DFT results

According to r2SCAN+SOC, Sr2Pd2Ag (space group P4/mbm) (remark: doubtful: it includes the strain energy of another functional's geometry) has a formation energy of -0.5 eV/atom. According to PBEsol, a Hf atom occupying a Ta lattice site (next to 8 Ta) in Ta7Mo (space group Cmmm) (with 3.57% hafnium) has a density of states N(E) averaged over approximately EF ± 0.4 eV of 1.205 states/eV per atom.